Calculated properties

| Formula | Space group | Method | Result |
|---|---|---|---|
| KAgZn3SO3 | Cm, No. 8 | DFT-PBEsol | G_VRH 20.20 GPa; Young's modulus (Voigt–Reuss–Hill average) 53.73 GPa; maximum phonon frequency at Γ (simulation cell) 602.8 cm^-1; ν_VRH 0.330; longitudinal wave velocity of the polycrystalline aggregate 4.015 km s⁻¹; transverse elastic wave velocity in the polycrystal 2.022 km s⁻¹ |
| In3Ga4PAs6 | Cm, No. 8 | DFT-PBEsol | G_VRH 35.24 GPa; Young's modulus (Voigt–Reuss–Hill average) 89.24 GPa; ν_VRH 0.266; empirically estimated Vickers hardness 5.321 GPa; longitudinal wave velocity of the polycrystalline aggregate 4.551 km s⁻¹; transverse elastic wave velocity in the polycrystal 2.569 km s⁻¹ |
| Pb7S5Se2 | R-3m, No. 166 | DFT-PBEsol | G_VRH 32.08 GPa; Young's modulus (Voigt–Reuss–Hill average) 81.28 GPa; elastic constant C11 98.90 GPa; elastic constant C12 30.22 GPa; elastic constant C13 45.25 GPa |
| CaGeF6 | Fm-3m, No. 225 | DFT (LDA) | G_VRH 26.97 GPa; Young's modulus (Voigt–Reuss–Hill average) 72.22 GPa; elastic constant C11 198.0 GPa; elastic constant C12 13.09 GPa; elastic constant C44 7.79 GPa |
| TaMoCo2 | Pmmm | MACE-MPA-0 (machine-learned potential) | G_VRH 75.04 GPa; Young's modulus (Voigt–Reuss–Hill average) 203.5 GPa; ν_VRH 0.356; longitudinal wave velocity of the polycrystalline aggregate 5.277 km s⁻¹; transverse elastic wave velocity in the polycrystal 2.494 km s⁻¹; θD^el 350.2 K |
| Ge2Sn2S3Se | Pm | DFT-PBEsol | G_VRH 29.77 GPa; Young's modulus (Voigt–Reuss–Hill average) 73.66 GPa; maximum phonon frequency at Γ (simulation cell) 231.0 cm^-1; ν_VRH 0.237; longitudinal wave velocity of the polycrystalline aggregate 4.065 km s⁻¹; transverse elastic wave velocity in the polycrystal 2.385 km s⁻¹ |
| Zr4Ni4AlGaSb2 | I-4 | DFT-PBEsol | G_VRH 79.78 GPa; Young's modulus (Voigt–Reuss–Hill average) 200.5 GPa; maximum phonon frequency at Γ (simulation cell) 323.0 cm^-1; enthalpy of mixing ΔH_mix from the I-42d end members Zr2Ni2GaSb and Zr2Ni2AlSb 0.287 meV/atom; ν_VRH 0.257; longitudinal wave velocity of the polycrystalline aggregate 5.763 km s⁻¹ |
| YIrGa5 intermetallic | P4/mmm, No. 123 | MACE-MPA-0 (machine-learned potential) | G_VRH 48.62 GPa; Young's modulus (Voigt–Reuss–Hill average) 122.4 GPa; elastic constant C11 162.6 GPa; elastic constant C12 31.28 GPa; elastic constant C13 59.42 GPa; elastic constant C33 135.9 GPa |